YScN2 [P-3m1] by PBEsol → unit-cell parameter a 3.303 Å, unit-cell parameter c 16.17 Å, crystallographic density D$_x$ 5.280 g/cm3, avg. NN distance r$_{NN}$ 2.327 Å
rock-salt ScN [Fm-3m], +2.25% shear strain between [001] and [110] by PBE → lowest optical phonon frequency at Γ (imaginary shown as negative) 278.9 cm⁻¹